Calculated properties

Q: What does r2SCAN meta-GGA give for an O atom (bonded to 2 In and 3 Zn; 3.35 Å from the defect) at an O vacancy (charge +2; the missing O was bonded to 3 In and 2 Zn; nearest metals Zn at 2.2 Å, In at 2.4 Å, In at 2.4 Å, Zn at 2.4 Å and In at 2.6 Å) in amorphous In-Zn oxide (In:Zn = 1:2) (remark: such values missed their lab check; a learned potential made the glass)?
A: The quadrupole coupling C_Q of ¹⁷O is 2.10 MHz and the field-gradient asymmetry η is 0.60.

Task: estimate the r²SCAN+rVV10 result for the etch step (*Ge)2(*GeCl)GeCl → the surface without it + GeCl2(g) (GeCl2 leaving, with its neighbour's Cl; once the site has reacted with 1 Cl2) on adsorbate-free Ge(100)-p(2×2), buckled dimers (1.28 nm² surface cell) (remark: not checked against measurements; for the first to leave a perfect terrace; it's only for a move to another site; other bonds change too).
Answer: reaction energy (to the adsorbed products, before desorption) 2.28 eV